Computed values

Sn2Cd2S3Te [P4mm]
functional: SCAN
remark: doubtful: it includes the strain energy of another functional's geometry
E_f: -0.41 eV/atom

TaPtTe5 [Cmcm], +3% biaxial strain in the (010) plane
functional: r2SCAN+D3(BJ)
first-shell Ta bond distance (max.): 2.990 Å
ε⊥ (normal to the (010) plane): -1.984 %

Zn2SiO4-V, -1.2% biaxial strain in the (100) plane
functional: HSE06 hybrid DFT
calculated minimum direct band gap: 4.448 eV
measured: unstrained Zn2SiO4 (willemite, R-3): band gap = 5.4 eV

C18H8N4S2 [C2/m]
functional: r2SCAN+D3(BJ)-ATM
hole effective mass (harmonic mean over directions): 2.353 m₀